Calculated properties

Task: estimate the DD-PBE0 on HSE06 geometries result for Ge on Al's site next to Li on Al's site in wurtzite AlN (space group P63mc) (charge 0, spin 1/2, about Cs symmetry, nucleus: Al with 4 N at 1.89 to 1.90 Å, 2.82 Å from the atom with the most spin) (remark: the isotropic part lacks core polarization).
Answer: isotropic hyperfine parameter a for ²⁷Al 6.46 MHz and ²⁷Al anisotropic hyperfine constant b (A∥ = a + 2b) 0.39 MHz